Calculated properties

compound; space group; case; functional; remark; result
Heusler FeCo2Ge; -; magnesium dopant on an iron site, 1 in every 8 substituted; PBEsol+DMFT; -; "largest paramagnetic-state d-shell local moment at long times 2.601 μ_B; largest equal-time local magnetic moment of any d shell 2.783 μ_B"
orthorhombic ordered Hf0.5Ti0.5WO4; Cmm2; hydrogen dopant on an oxygen site (site 1 of 4), 12.5% H substitution; BLYP; -; electronic density of states near the Fermi level (within about 0.4 eV) 0.399 states/eV per atom
Cu3Mo2O9; P-1; Cr substituting for Mo (site 2 of 2), 1 in 4; HSE06; -; "computed max. energy gap near E_F 3.088 eV; computed HOMO-LUMO energy gap ΔE_HL 3.088 eV; total spin magnetic moment of the cell 6 μ_B; max. atomic spin moment m_s 0.765 μ_B"
monoclinic Zr2Ta2WC5; Cm; hafnium dopant on a zirconium site (site 2 of 2), 1 in every 6 substituted; MS0; doubtful: it includes the strain energy of another functional's geometry; substitution energy -0.1 eV
orthorhombic YTaN2O; Pnma; (110) surface, 9.2 Å thick film; PBEsol; -; EA 3.5 eV
tetragonal Mg2Y3Sc; P4/mmm; (101) surface, 3.5 Å thick film; LDA; -; vacuum work function 3.3 eV
Cr3Si-type triniobium aluminide; -; cadmium dopant on an aluminum site, 12.5% Cd substitution; r²SCAN; -; "cell length a 5.197 angstrom; average bond length at the dopant site (12 nearest neighbors) 2.970 angstrom; atomic volume change ΔΩ/Ω_0 0.711 %"
Ag5Cu4; P31m; -; HSE06; -; electronic density of states near the Fermi level (within about 0.4 eV) 0.254 states/eV per atom
Hg2Mg7ZnSe2Te8; Cm; -; r²SCAN; -; CBM effective mass 0.13 m_0
NbCo2Al3; P4/mmm; (110) surface, 8.0 Å film; HSE06; -; computed band-gap energy 0.0 eV
rhombohedral KLaSSe; R3m; -; r2SCAN+SOC; -; CBM effective mass 0.68 m_0
cubic Rh3Ga; Pm-3m; -; PET-OMat-S (machine-learned potential); -; V/N 14 Å3/atom